## LiTl₂BiBr₆ [#14]
r²SCAN+rVV10 results
electrons per atom (filled shells, Br 4p): 5.4
band centre from the valence band top (filled shells, Br 4p): -1.62 eV

## YRuF₆ [#148]
r²SCAN results
site moments (Ru): 0.65 μB